r²SCAN with semicore states run on amorphous InGaZnO4 of low density (5.24 g/cm³), Ga atom (bonded to 4 O at 1.82 to 1.86 Å), defect-free, quenched sample 4 (remark: such values missed their lab check; a learned potential made the glass) finished: C_Q(⁷¹Ga) = 18.6 MHz